First-principles data

r²SCAN run on Th2PbC in R-3m finished: shear modulus = 38 GPa, Young's modulus = 99 GPa
r²SCAN+rVV10 run on Na3Cd11 in Immm, #71 finished: shear modulus = 9 GPa, Young's modulus = 25 GPa
r²SCAN run on BeIn2O4 in Pnma, #62 finished: shear modulus = 64 GPa, Young's modulus = 170 GPa
r²SCAN+U run on Zn2V4O9 in C2/c, #15 finished: shear modulus = 49 GPa, Young's modulus = 126 GPa